DFT results

* RuCuSrO5 [C2/c]: r2SCAN+U magnetisation 0.12 T, spin polarisation at Fermi level 100 %
* LaTe2 [Pma2]: r2SCAN+rVV10 density 6.81 g/cm³ [experiment: LaTe2 (Fe2As structure, P4/nmm): density = 6.82 g/cm³]